r2SCAN+rVV10 gives H2 on freestanding 1L-WS2 (molecular adsorption, coverage 0.72 nm⁻²) (remark: not checked against measurements) an adsorption energy (negative if bound) of -0.03 eV. r²SCAN gives the F-43m GaP host with cadmium incorporated at 1.56% of the gallium lattice positions (3.9×10²⁰ cm⁻³) (regularly spaced neutral dopants, constrained to the pristine r2SCAN cell, no SO coupling) (remark: not checked against measurements) a shift of the valence band edge on doping (aligned at the host's cores) of 0.089 eV, a spectral weight kept by the valence band edge of 88 %, a share of the valence band edge on Cd of 3.0 %, a shift of the conduction band edge on doping (aligned at the host's cores) of 0.030 eV, a spectral weight kept by the conduction band edge of 98 % and a share of the conduction band edge on Cd of 0.4 %. r²SCAN gives bromine segregated at the Mo(001)∥TiN(001) coincidence interface (one solute atom per 0.79 nm², with TiN strained -0.7% and -0.7% to fit a 8:9 surface-cell match at 45° rotation) (remark: this method missed its lab check; an idealized interface, with no sites tried inside the TiN) a Rice-Wang change in the work of separation per solute atom (negative if embrittling) (solute on the Mo fracture surface) of -3.90 eV and a change in the work of separation per area (solute on the Mo fracture surface) of -0.79 J/m². optB88-vdW//rev-vdW-DF2 predicts that the reaction MoO2I2* → MoOI2* + O* on Mo(321) precovered with 10.8 O per nm² (1.11 nm² cell) (remark: the same calculation in rev-vdW-DF2 missed its lab check on clean surfaces' barriers; the layer rearranges into a higher form than its reference, and a lower one may exist; it may split as it lands; the barrier may be far too high, as the path may not begin at the reactant's lowest pose; the saddle has no imaginary mode on a rigid slab) has an activation barrier from the adsorbed reactant of 0.95 eV. HSE06 predicts that a boron-on-nitrogen antisite in zincblende boron nitride (charge -1, spin 1/2, about C3v symmetry, nucleus: N with 4 B at 1.54 to 1.59 Å, 2.51 Å from the atom with the most spin, mean of 3 alike) has a principal ¹⁴N hyperfine value (smallest in size) of 7.46 MHz, a principal ¹⁴N hyperfine value (middle in size) of 7.50 MHz, a principal ¹⁴N hyperfine value (largest in size) of 13.9 MHz and a core-polarization part of the isotropic ¹⁴N hyperfine coupling of -1.85 MHz. LAK on r2SCAN geometries gives an O atom (bonded to 4 In; 3.67 Å from the defect) at interstitial H (charge -1; as H on metal; nearest metals In at 1.7 Å, In at 1.8 Å, In at 2.7 Å, Zn at 3.4 Å and Zn at 3.6 Å) in a-InZnO (In:Zn = 5:1) (remark: such values missed their lab check; a learned potential made the glass; usually not the lowest form at this charge) a quadrupole coupling C_Q of ¹⁷O of -2.01 MHz. HSE06 predicts that a complex of yttrium replacing zirconium and nitrogen replacing oxygen in ordered Hf0.5Zr0.5O2 (Pc, #7) (ordered phase of the alloy, minimum-energy defect configuration at each q) (remark: not checked against measurements) has a transition level above valence band (+2/+1) of 1.84 eV, a pressure coefficient of the transition level's height above the valence band (+2/+1) of -3 meV/GPa and a pressure coefficient of the transition level's depth below the conduction band (+2/+1) of 14 meV/GPa. RPBE predicts that a silicon dangling bond back-bonded to three carbon atoms near the interface of Al2O3 with the (0001) face of 4H-SiC (0.9 Å into the 4H-SiC from interface 1, the Si face, (0001), of 4H-SiC against Al2O3, total charge 0, reaction: Si-H + H′2 → Si-H′ + HH′) (remark: one path at one site in one model; the same calculation in HSE06 missed its lab check) has a forward barrier of 1.72 eV, a reverse barrier of 1.71 eV and a reaction energy (final less initial state) of 0.01 eV. DD-PBE0 on HSE06 geometries predicts that rhodium replacing zinc in zinc monoxide (ZnO) (charge +2, spin 1/2, about Cs symmetry, nucleus: Rh with 5 O at 1.89 to 2.05 Å, part of the defect and with the most spin) (remark: transition-metal guests' couplings missed their lab check; the orbital term is left out, and may be large) has an isotropic ¹⁰³Rh hyperfine coupling a of 48.6 MHz and an axial ¹⁰³Rh hyperfine coupling b (A∥ = a + 2b) of 24.3 MHz. r2SCAN+rVV10 predicts that the band of the Mo-Ge stretch of Ge bonded to three Ge and Mo (mixed with the motion of the slab's own bonds; one mode per cell) at the reacting site after the step MoO2Cl* → MoO2* + Cl* (earlier: MoO2Cl2 dissociates at its bond to Cl) on bare Ge(100), with buckled dimers (p(2×2)) (1.3 nm² cell) (remark: not checked against measurements; the product may have lower forms) has an infrared intensity (per cell, field normal to the surface) of 0.0 km/mol. rev-vdW-DF2 gives an ordered monolayer of the amine C4H11N (R-NH2 → RNH2*, R = butyl) on bare hex-La2O3(0001) (grafting density 3.74 molecules/nm², 2 per simulation cell) (remark: this kind of calculation missed its lab check; such changes were mostly too negative) a change in work function on coating (the step in the vacuum level, with no band bending) of -1.20 eV. HSE06 gives cerium replacing zinc in IGZO (ZnInGaO4) (R3m, #160) (ordered structure, +2 charge state) (remark: its small supercell probably lowers the symmetry) an on-site force constant of Ce (softest direction) of 20.2 eV/Å², an on-site force constant of Ce (intermediate direction) of 20.4 eV/Å² and an on-site force constant of Ce (stiffest direction) of 25.3 eV/Å².